DFT results

r2SCAN+U predicts that NiAlO2 (P21/m) has a calculated density of 4.94 g/cm^3 and a decomposition energy (negative if stable) of 233 meV per atom.
r2SCAN+rVV10 predicts that Ba3Sn2O5S2 (I213) has a calculated density of 4.98 g/cm^3, a decomposition energy (negative if stable) of 259 meV per atom and a cohesive energy per atom of 4.96 eV/atom.
r2SCAN+rVV10 predicts that the cesium sodium palladium phosphide CsNaPdP2 (Cmcm) has a calculated density of 4.34 g/cm^3, a decomposition energy (negative if stable) of 7 meV per atom and a cohesive energy per atom of 3.31 eV/atom.
r2SCAN gives the lithium calcium nitride LiCaN (P213) (spin polarisation off) a calculated density of 2.46 g/cm^3 and a cohesive energy per atom of 3.59 eV/atom.
r2SCAN+rVV10 predicts that NbVTe2Cl6O2F8 (Cm) has a calculated density of 3.49 g/cm^3, a decomposition energy (negative if stable) of 34 meV per atom and a cohesive energy per atom of 3.96 eV/atom.
r2SCAN+rVV10 gives ordered BiBr2.5Cl0.5 (Pm) a calculated density of 5.15 g/cm^3, a decomposition energy (negative if stable) of 96 meV per atom and a cohesive energy per atom of 2.49 eV/atom.
r2SCAN predicts that the actinium aluminum sulfide AcAlS3 (Pnma) has a calculated density of 5.45 g/cm^3, a decomposition energy (negative if stable) of 52 meV per atom and a cohesive energy per atom of 5.08 eV/atom.
r2SCAN gives Nb2CuZn5 (P4/mmm) a calculated density of 8.16 g/cm^3, a decomposition energy (negative if stable) of 91 meV per atom, a cohesive energy per atom of 3.13 eV/atom and a DOS at the Fermi level of 0.53 per eV per atom.
r2SCAN+rVV10 predicts that TlIn4Bi3 intermetallic (I4/mcm) has a calculated density of 9.29 g/cm^3, a cohesive energy per atom of 2.53 eV/atom and a DOS at the Fermi level of 0.488 per eV per atom.
HSE06+D3 gives the thallium lead bismuth selenide TlPb2BiSe4 (R-3m) a calculated density of 8.36 g/cm^3 and a decomposition energy (negative if stable) of 23 meV per atom.
r2SCAN gives HgGe5Si2As2 (I-4m2) a calculated density of 5.53 g/cm^3, a decomposition energy (negative if stable) of 75 meV per atom, a cohesive energy per atom of 3.47 eV/atom and a DOS at the Fermi level of 0.04 per eV per atom.
r2SCAN gives CsClF2 (R-3m) a calculated density of 3.90 g/cm^3, a decomposition energy (negative if stable) of -72 meV per atom and a cohesive energy per atom of 2.79 eV/atom.
r2SCAN+rVV10 predicts that Cs2(NO3)(N3) (R3m) has a calculated density of 3.06 g/cm^3, a decomposition energy (negative if stable) of 115 meV per atom and a cohesive energy per atom of 3.92 eV/atom.
r2SCAN gives the barium chromium phosphide BaCr2P2 (I4/mmm) a calculated density of 4.90 g/cm^3, a decomposition energy (negative if stable) of -96 meV per atom, a cohesive energy per atom of 4.00 eV/atom and a DOS at the Fermi level of 0.52 per eV per atom.
HSEsol gives MgZn4Be3Te8 (P-4) a calculated density of 5.30 g/cm^3 and a decomposition energy (negative if stable) of 26 meV per atom.
r2SCAN+rVV10 gives the rhodium iridium sulfide Rh3IrS6 (P-1) a calculated density of 7.36 g/cm^3, a decomposition energy (negative if stable) of -2 meV per atom and a cohesive energy per atom of 4.97 eV/atom.
r2SCAN+D4 predicts that the zinc silicide ZnSi2 (P63/mmc) has a calculated density of 2.92 g/cm^3, a decomposition energy (negative if stable) of 297 meV per atom and a DOS at the Fermi level of 0.19 per eV per atom.
r2SCAN predicts that BaHg5 intermetallic (P6/mmm) has a calculated density of 11.13 g/cm^3, a decomposition energy (negative if stable) of 3 meV per atom, a cohesive energy per atom of 1.09 eV/atom and a DOS at the Fermi level of 0.42 per eV per atom.
r2SCAN gives the scandium beryllium boride ScBeB4 (Cmmm) a calculated density of 3.17 g/cm^3, a decomposition energy (negative if stable) of -11 meV per atom, a cohesive energy per atom of 5.96 eV/atom and a DOS at the Fermi level of 0.12 per eV per atom.
r2SCAN gives HfIrSn intermetallic (P-62m) a calculated density of 14.28 g/cm^3, a decomposition energy (negative if stable) of 43 meV per atom, a cohesive energy per atom of 6.33 eV/atom and a DOS at the Fermi level of 0.17 per eV per atom.
r2SCAN+rVV10 gives the potassium tantalum telluride KTaTe2 (P63/mmc) a calculated density of 7.17 g/cm^3, a decomposition energy (negative if stable) of 89 meV per atom and a cohesive energy per atom of 4.23 eV/atom.
r2SCAN predicts that β-platinous iodide (P21/c) has a calculated density of 7.12 g/cm^3, a decomposition energy (negative if stable) of 0 meV per atom and a cohesive energy per atom of 2.94 eV/atom. As measured, PtI2 (P21/c) has a density of 7.65 g/cm³. As measured, PtI2 (phase not stated) has a cohesive energy of 2.87 eV per atom (heats of formation).
r2SCAN+U gives KNaNi2O4 (P1) a calculated density of 3.69 g/cm^3 and a decomposition energy (negative if stable) of 53 meV per atom.
r2SCAN predicts that ordered Mg0.25Zn0.75O (P-43m) has a calculated density of 5.01 g/cm^3, a decomposition energy (negative if stable) of 37 meV per atom and a cohesive energy per atom of 4.12 eV/atom.